DFT results

At the DFT-r2SCAN level, KAgSO4 in P31c, No. 159 shows a hole eff. mass (ab plane) of 2.0 m_e.
According to DFT-r2SCAN, RbAl(SeO4)2 in P-3m1, No. 164 has a hole eff. mass (ab plane) of 2.8 m_e and a hole effective mass along c of 4.5 m_e.
According to r²SCAN+U, Mn2Nb3VO12 in Pc, No. 7 has a hole effective mass along c of 9.3 m_e, a hole effective mass along the b axis of 29 m_e and a hole effective mass along the a axis of 34 m_e.
At the r²SCAN+rVV10 level, C13H13F2IN2 in P-1, No. 2 shows a hole eff. mass (21° from [11−1]) of 13 m_e and a hole eff. mass (5° from [1−11]) of 15 m_e.
According to r²SCAN+U, monoclinic vanadium sesquioxide has a m_h at 12° to the (100) plane normal of 2.4 m_e, a hole effective mass along the b axis of 11 m_e and a hole effective mass at 12° from the c axis of 11 m_e.
At the r²SCAN+rVV10 level, AgSeCl4 in C2/c, No. 15 shows a hole effective mass at 3° from the normal to the ab plane of 0.52 m_e and a m_h* (3° from a) of 2.5 m_e.
At the r²SCAN+rVV10 level, Sc2Te3 (scandium(III) telluride) in P21/m, No. 11 shows a hole effective mass along the b axis of 0.28 m_e, a hole eff. mass (15° from [101]) of 0.38 m_e and a hole eff. mass (6° from [10−1]) of 0.53 m_e.
At the DFT-r2SCAN level, Sr2PdNpO6 in C2/m, No. 12 shows a hole effective mass at 4° from the c axis of 1.5 m_e, a hole effective mass along the b axis of 3.0 m_e and a m_h at 4° to the (100) plane normal of 9.4 m_e.
At the DFT-r2SCAN level, Li2CaSiO4 (lithium calcium silicate) in I-42m, No. 121 shows a hole eff. mass (ab plane) of 2.9 m_e and a hole effective mass along c of 2.8 m_e.
According to DFT-r2SCAN, Ac2MnPuS6 in R-3, No. 148 has a hole eff. mass (ab plane) of 2.2 m_e and a hole effective mass along c of 3.1 m_e.
According to r²SCAN+U, CuFeO3 in R-3, No. 148 has a hole eff. mass (ab plane) of 1.6 m_e and a hole effective mass along c of 3.1 m_e.
At the r²SCAN+rVV10 level, In2TeS5 in P1, No. 1 shows a hole effective mass at 46° from the normal to the ab plane of 1.7 m_e, a hole effective mass at 45° from the normal to the ab plane of 3.4 m_e and a hole effective mass at 35° from the normal to the ac plane of 7.0 m_e.
At the r²SCAN+rVV10 level, AgIn5Se8 in P-42m, No. 111 shows a hole eff. mass (ab plane) of 0.90 m_e and a hole effective mass along c of 37 m_e.
According to DFT-r2SCAN, BaLa2(TeO6)(O2) in P-1 has a hole eff. mass (2° from [1−10]) of 2.6 m_e, a hole eff. mass (12° from [11−1]) of 8.4 m_e and a hole effective mass at 16° from the c axis of 20 m_e.
According to DFT-r2SCAN, monoclinic lanthanum scandium borate in C2/c, No. 15 has a hole effective mass along the b axis of 1.6 m_e, a m_h* (2° from a) of 3.2 m_e and a hole effective mass at 2° from the normal to the ab plane of 6.1 m_e.
At the r²SCAN+U level, FrMn(SeO4)2 in C2/m, No. 12 shows a hole effective mass along the b axis of 3.8 m_e.
At the r²SCAN+U level, BaTmCo4O7 in P1, No. 1 shows a hole effective mass at 10° from the normal to the ac plane of 3.8 m_e, a m_h* (11° from a) of 7.5 m_e and a hole effective mass at 2° from the c axis of 40 m_e.
According to r²SCAN+rVV10, Sr2BiI in R-3m, No. 166 has a hole eff. mass (ab plane) of 1.2 m_e and a hole effective mass along c of 1.9 m_e.
According to r²SCAN+rVV10, C15H12O2S in P-1, No. 2 has a m_h* (6° from a) of 1.8 m_e, a hole effective mass at 8° from the normal to the ac plane of 15 m_e and a hole eff. mass (22° from [101]) of 24 m_e.
At the r²SCAN+U level, NiTeO4 in Imma, No. 74 shows a hole effective mass along the a axis of 1.1 m_e.
According to r²SCAN+rVV10, Na2PbPuSe4 in P2/m, No. 10 has a hole effective mass at 3° from the normal to the ab plane of 0.58 m_e, a hole effective mass along the b axis of 1.7 m_e and a m_h* (3° from a) of 3.9 m_e.
According to DFT-r2SCAN, CdZnS2 in P-4m2, No. 115 has a hole eff. mass (ab plane) of 0.69 m_e and a hole effective mass along c of 0.86 m_e.
At the r²SCAN+U+rVV10 level, (NH4)2Ni(H2P2O7)2·2H2O in P-1 shows a hole mass m_h at 7° off the b-axis of 10 m_e and a hole effective mass at 16° from the normal to the ab plane of 32 m_e.
At the DFT-r2SCAN level, BaAuF6 in P-1, No. 2 shows a hole eff. mass (10° from [011]) of 19 m_e and a m_h* (24° from a) of 31 m_e.
At the r²SCAN+U+rVV10 level, NiO2 (nickel dioxide) in P63mc, No. 186 shows a hole eff. mass (ab plane) of 3.4 m_e and a hole effective mass along c of 5.0 m_e.
At the r²SCAN+rVV10 level, Mo2Se3S in P-6m2, No. 187 shows a hole eff. mass (ab plane) of 0.84 m_e and a hole effective mass along c of 1.4 m_e.
According to r²SCAN+U, SmCrO4 (samarium chromate(V)) in I4122, No. 98 has a hole eff. mass (ab plane) of 16 m_e and a hole effective mass along c of 3.5 m_e.
According to r²SCAN+U+rVV10, CsAgV2Cl8 in P-3, No. 147 has a hole eff. mass (ab plane) of 6.5 m_e and a hole effective mass along c of 6.9 m_e.
According to DFT-r2SCAN, beta-calcium nitride has a hole eff. mass (ab plane) of 2.1 m_e and a hole effective mass along c of 3.1 m_e.
At the DFT-r2SCAN level, KNa2NpO4 in Fmmm, No. 69 shows a hole effective mass along c of 5.3 m_e and a hole effective mass along the a axis of 20 m_e.
At the r²SCAN+rVV10 level, Cs2LiGaCl6 in P-3m1, No. 164 shows a hole eff. mass (ab plane) of 2.5 m_e and a hole effective mass along c of 3.0 m_e.
At the DFT-r2SCAN level, RbPaO2S in P4mm, No. 99 shows a hole eff. mass (ab plane) of 1.2 m_e and a hole effective mass along c of 1.2 m_e.